We ran PBEsol ΔSCF on r²SCAN+rVV10 geometries on a surface Zr atom (bonded to 6 O, and to F of the adsorbate; 1.6 Å below the adsorbate-free surface's top heavy atom) beside intact adsorbed octafluorocyclobutane on surface-hydroxylated m-ZrO2(-111) (4.5 OH_br/nm²) (at a coverage of 0.75/nm²) (remark: its lab check passed, but had no case like this; its calibration, in a metal, may not carry over; less sure for a transition metal in a compound) and found that its Zr 3d5/2 core ionization energy (relative to the vacuum level of the surface with no adsorbate, calibrated using one experimental peak) is 185.59 eV.